Calculated properties

| formula | symmetry | system | theory | remark | E_vac − E_F [eV] |
|---|---|---|---|---|---|
| SrPdAl3 | I4mm | (100) surface, 13.0 Å film | r2SCAN | - | 3.8 |
| Y4RuCu3 | - | (110) surface slab, ca. 7 Å thick | HSE06 | - | 3.3 |
| Pt2AuZn7 | P3m1 | (11-20) surface plane, thickness t = 6.4 Å | PBEsol | - | 4.6 |
| LaAu2GaSi | P4/nmm | (100) surface plane, thickness t = 6.5 Å | HISS | doubtful | 3.9 |
| SrTl3 | - | (111) film, about 8 Å thick, with La for the outermost Sr | HSE06 | - | 3.4 |
| KRhTe2 | R3m | (11-20) surface plane, thickness t = 10.2 Å | PBEsol | - | 3.6 |
| BaMgAu2Ga | I-4m2 | (100) surface, 8.9 Å film | PBEsol | - | 3.3 |
| Pt3Te8 | R-3 | (0001) surface plane, thickness t = 3.6 Å | LDA | - | 4.3 |